Calculated properties

At the r²SCAN+rVV10 level, the reaction B-O + HCl → B-Cl + H-O of one molecule with one B-O bond in borosilicate glass with four B to 15 Si (modelled as Si30B8O72) (at one 1.36 Å bond picked for a low transition state, with the attacked B bonded to 3 O, and the leaving O to 1 B and 1 Si at an angle of 138° to the bond, at the transition state) (remark: the glass is a bond-switching model; the attacked bond doesn't fully break) shows a Bader atomic charge Q of the attacked boron centre of 2.38 e, a partial charge (Bader) on the leaving O of -1.56 e, an atoms-in-molecules (AIM) net charge of the molecule's chlorine of -0.63 e and a Bader charge of the transferred hydrogen of 0.61 e.